Computed values

compound & symmetry & method & bulk modulus [GPa] \\
\hline
SbAs & R3m & DFT (LDA) & 55 \\